First-principles data

a-In-Ga-O (cation ratio In:Ga = 1:1), O atom (bonded to 2 In and 1 Ga; 3.48 Å from the defect) at an O vacancy (charge +2; the missing O was bonded to 3 Ga; nearest metals Ga at 2.2 Å, Ga at 2.2 Å, Ga at 2.8 Å, Ga at 2.9 Å and Ga at 3.5 Å) by r2SCAN (remark: not checked against measurements; a learned potential made the glass; without the cell's charged background, about 0.2 eV higher per unit of positive charge; with the core hole its sign may differ) => initial-state O 1s binding-energy shift (relative to its element's mean in the defect-free film) -0.07 eV, initial-state O 1s binding-energy shift (relative to the same atom without the defect) -0.01 eV
a-Ga-Zn-O (cation ratio Ga:Zn = 2:1), O atom (bonded to 2 Ga and 2 Zn; 3.94 Å from the defect) at an O vacancy holding one H (charge -1; as H on metal; the missing O was bonded to 3 Ga; nearest metals Ga at 1.5 Å, Ga at 2.0 Å, Zn at 2.7 Å, Ga at 2.8 Å and Zn at 3.4 Å) by r2SCAN (remark: not checked against measurements; a learned potential made the glass; metals trap two of the electrons; without the cell's charged background, about 0.2 eV higher per unit of positive charge; with the core hole its sign may differ) => initial-state O 1s binding-energy shift (relative to its element's mean in the defect-free film) 0.16 eV, initial-state O 1s binding-energy shift (relative to the same atom without the defect) -0.12 eV
amorphous Ga-Zn oxide (Ga:Zn = 5:1), O atom (bonded to 3 Ga; 2.16 Å from the defect) at an O vacancy (charge +2; the missing O was bonded to 3 Ga; nearest metals Ga at 2.2 Å, Ga at 2.3 Å, Ga at 2.4 Å, Ga at 2.9 Å and Ga at 3.3 Å) by r2SCAN (remark: not checked against measurements; a learned potential made the glass; without the cell's charged background, about 0.2 eV higher per unit of positive charge; with the core hole its sign may differ) => initial-state O 1s binding-energy shift (relative to its element's mean in the defect-free film) 0.70 eV, initial-state O 1s binding-energy shift (relative to the same atom without the defect) 0.95 eV
amorphous In-Ga oxide (In:Ga = 2:1), O atom (bonded to 3 In and 1 Ga; 3.20 Å from the defect) at an O vacancy with one H 4.4 Å away (charge +1; as H on metal; the missing O was bonded to 1 In and 2 Ga; the metals nearest to the vacant site are Ga at 2.1 Å, Ga at 2.5 Å, In at 2.7 Å, In at 3.1 Å and Ga at 3.2 Å) by r2SCAN (remark: not checked against measurements; a learned potential made the glass; without the cell's charged background, about 0.2 eV higher per unit of positive charge; with the core hole its sign may differ) => initial-state O 1s binding-energy shift (relative to its element's mean in the defect-free film) 0.33 eV, initial-state O 1s binding-energy shift (relative to the same atom without the defect) 0.26 eV
low-density amorphous structure of InGaZnO4 at 4.75 grams per cubic centimetre, O atom (bonded to 2 In, 1 Ga and 1 Zn; 2.59 Å from the defect) at an O vacancy with one H 4.1 Å away (charge +1; as H on metal; the missing O was bonded to 2 Ga and 1 Zn; the metals nearest to the vacant site are Zn at 2.0 Å, Ga at 2.5 Å, Ga at 3.3 Å, In at 3.6 Å and In at 3.7 Å) by r2SCAN (remark: not checked against measurements; a learned potential made the glass; includes a lasting rearrangement of the glass; without the cell's charged background, about 0.2 eV higher per unit of positive charge; with the core hole its sign may differ) => initial-state O 1s binding-energy shift (relative to its element's mean in the defect-free film) 0.21 eV, initial-state O 1s binding-energy shift (relative to the same atom without the defect) 0.04 eV
amorphous In-Ga-Zn oxide (In:Ga:Zn = 2:1:2), O atom (bonded to 1 In and 2 Ga; 3.56 Å from the defect) at interstitial H (charge -1; as H on metal; nearest metals Ga at 1.7 Å, In at 1.8 Å, Zn at 3.0 Å, In at 3.0 Å and Zn at 3.1 Å) by r2SCAN (remark: not checked against measurements; a learned potential made the glass; usually not the lowest form at this charge; includes a lasting rearrangement of the glass; without the cell's charged background, about 0.2 eV higher per unit of positive charge; with the core hole its sign may differ) => initial-state O 1s binding-energy shift (relative to its element's mean in the defect-free film) -0.01 eV, initial-state O 1s binding-energy shift (relative to the same atom without the defect) -0.08 eV
a-Ga-Zn-O (cation ratio Ga:Zn = 1:5), O atom (bonded to 4 Zn; 3.07 Å from the defect) (the higher in shift of 2 such) at interstitial H (charge -1; as H on metal; nearest metals Zn at 1.6 Å, Zn at 1.7 Å, Zn at 2.8 Å, Zn at 3.1 Å and Zn at 3.2 Å) by r2SCAN (remark: not checked against measurements; a learned potential made the glass; usually not the lowest form at this charge; includes a lasting rearrangement of the glass; without the cell's charged background, about 0.2 eV higher per unit of positive charge; with the core hole its sign may differ) => initial-state O 1s binding-energy shift (relative to its element's mean in the defect-free film) -0.04 eV, initial-state O 1s binding-energy shift (relative to the same atom without the defect) 0.06 eV
a-In-Ga-O (cation ratio In:Ga = 1:5), O atom (bonded to 3 Ga; 3.97 Å from the defect) at an O vacancy with two H 4.2 and 7.2 Å away (charge +2; as one H on metal and a hydroxyl; the missing O was bonded to 3 Ga; the metals nearest to the vacant site are Ga at 1.9 Å, Ga at 2.2 Å, Ga at 2.3 Å, Ga at 3.0 Å and Ga at 3.0 Å) by r2SCAN (remark: not checked against measurements; a learned potential made the glass; without the cell's charged background, about 0.2 eV higher per unit of positive charge; with the core hole its sign may differ) => initial-state O 1s binding-energy shift (relative to its element's mean in the defect-free film) -1.03 eV, initial-state O 1s binding-energy shift (relative to the same atom without the defect) 0.22 eV
amorphous In-Ga-Zn oxide (In:Ga:Zn = 1:2:1), O atom (bonded to 1 In, 1 Ga and 1 Zn; 3.14 Å from the defect) at interstitial H (charge -1; as H on metal; nearest metals Ga at 1.6 Å, Zn at 2.2 Å, Zn at 2.6 Å, Ga at 3.1 Å and Ga at 3.2 Å) by r2SCAN (remark: not checked against measurements; a learned potential made the glass; usually not the lowest form at this charge; includes a lasting rearrangement of the glass; without the cell's charged background, about 0.2 eV higher per unit of positive charge; with the core hole its sign may differ) => initial-state O 1s binding-energy shift (relative to its element's mean in the defect-free film) -1.07 eV, initial-state O 1s binding-energy shift (relative to the same atom without the defect) -0.38 eV
a-In-Zn-O (cation ratio In:Zn = 1:2), O atom (bonded to 2 In and 2 Zn; 3.23 Å from the defect) at an O vacancy holding two H (charge 0; as two H on metals; the missing O was bonded to 2 In and 2 Zn; nearest metals In at 2.1 Å, Zn at 2.2 Å, Zn at 2.4 Å, In at 2.8 Å and Zn at 3.0 Å) by r2SCAN (remark: not checked against measurements; a learned potential made the glass; includes a lasting rearrangement of the glass; with the core hole its sign may differ) => initial-state O 1s binding-energy shift (relative to its element's mean in the defect-free film) -0.07 eV, initial-state O 1s binding-energy shift (relative to the same atom without the defect) -0.20 eV
amorphous phase of In-Ga-Zn-O with 3:2:1 cation stoichiometry, O atom (bonded to 1 In and 2 Ga; 3.82 Å from the defect) at an O vacancy holding one H (charge +1; as H on metal; the missing O was bonded to 1 In, 1 Ga and 1 Zn; nearest metals Ga at 1.7 Å, In at 2.0 Å, Zn at 3.2 Å, Ga at 3.2 Å and In at 3.7 Å) by r2SCAN (remark: not checked against measurements; a learned potential made the glass; includes a lasting rearrangement of the glass; without the cell's charged background, about 0.2 eV higher per unit of positive charge; with the core hole its sign may differ) => initial-state O 1s binding-energy shift (relative to its element's mean in the defect-free film) 0.24 eV, initial-state O 1s binding-energy shift (relative to the same atom without the defect) 0.04 eV
a-In-Zn-O (cation ratio In:Zn = 2:1), O atom (bonded to 2 In and 1 Zn; 3.37 Å from the defect) at an O vacancy with one H 3.7 Å away (charge -1; as H on metal; the missing O was bonded to 1 In and 2 Zn; the metals nearest to the vacant site are Zn at 1.7 Å, In at 1.8 Å, Zn at 1.8 Å, Zn at 3.0 Å and In at 3.4 Å) by r2SCAN (remark: not checked against measurements; a learned potential made the glass; it may ionize in a larger cell; metals trap two of the electrons, and in HSE06 such forms are almost never as stable as charge +1; without the cell's charged background, about 0.2 eV higher per unit of positive charge; with the core hole its sign may differ) => initial-state O 1s binding-energy shift (relative to its element's mean in the defect-free film) -0.32 eV, initial-state O 1s binding-energy shift (relative to the same atom without the defect) 0.12 eV
amorphous Ga-Zn oxide (Ga:Zn = 1:2), O atom (bonded to 1 Ga and 3 Zn; 3.10 Å from the defect) at an O vacancy holding one H (charge +1; as H on metal; the missing O was bonded to 1 Ga and 3 Zn; nearest metals Ga at 1.9 Å, Zn at 2.0 Å, Zn at 2.5 Å, Zn at 2.6 Å and Zn at 3.5 Å) by r2SCAN (remark: not checked against measurements; a learned potential made the glass; without the cell's charged background, about 0.2 eV higher per unit of positive charge; with the core hole its sign may differ) => initial-state O 1s binding-energy shift (relative to its element's mean in the defect-free film) 0.26 eV, initial-state O 1s binding-energy shift (relative to the same atom without the defect) 0.00 eV
a-In-Zn-O (cation ratio In:Zn = 1:5), O atom (bonded to 2 In and 2 Zn; 2.83 Å from the defect) at an O vacancy holding one H (charge +1; as H on metal; the missing O was bonded to 1 In and 3 Zn; nearest metals Zn at 2.1 Å, Zn at 2.2 Å, Zn at 2.4 Å, In at 2.4 Å and Zn at 3.1 Å) by r2SCAN (remark: not checked against measurements; a learned potential made the glass; without the cell's charged background, about 0.2 eV higher per unit of positive charge; with the core hole its sign may differ) => initial-state O 1s binding-energy shift (relative to its element's mean in the defect-free film) 0.76 eV, initial-state O 1s binding-energy shift (relative to the same atom without the defect) 0.22 eV
amorphous phase of In-Ga-Zn-O with 2:3:1 cation stoichiometry, O atom (bonded to 1 In and 2 Ga; 2.70 Å from the defect) at an O vacancy holding two H (charge +2; as one H on metal and a hydroxyl; the missing O was bonded to 1 In and 2 Ga; nearest metals Ga at 1.9 Å, In at 1.9 Å, Ga at 3.1 Å, Ga at 3.2 Å and Ga at 3.6 Å) by r2SCAN (remark: not checked against measurements; a learned potential made the glass; includes a lasting rearrangement of the glass; without the cell's charged background, about 0.2 eV higher per unit of positive charge; with the core hole its sign may differ) => initial-state O 1s binding-energy shift (relative to its element's mean in the defect-free film) 0.13 eV, initial-state O 1s binding-energy shift (relative to the same atom without the defect) 0.16 eV
amorphous phase of In-Ga-Zn-O with 1:1:2 cation stoichiometry, O atom (bonded to 2 In and 1 Ga; 2.50 Å from the defect) at interstitial H (charge +1; as a hydroxyl; nearest metals Zn at 2.4 Å, In at 2.6 Å, In at 2.7 Å, Zn at 2.9 Å and Zn at 3.0 Å) by r2SCAN (remark: not checked against measurements; a learned potential made the glass; without the cell's charged background, about 0.2 eV higher per unit of positive charge; with the core hole its sign may differ) => initial-state O 1s binding-energy shift (relative to its element's mean in the defect-free film) 0.01 eV, initial-state O 1s binding-energy shift (relative to the same atom without the defect) 0.23 eV